Crystal; Functional; Al-L bond length in the reactant (L = leaving ligand, bound through S) [Å]; Wiberg-Mayer bond order to the leaving group (total); Relaxed force constant of the bond that breaks [N/m]; Bader charge of the leaving ligand in the reactant [e]; Vertical bond dissociation energy, electronic energy only [kJ/mol]
gas-phase reaction AlCl2(SMe) → AlCl2 + SMe; PBE0-D3(BJ); 2.150; 1.07; 245; -0.72; 367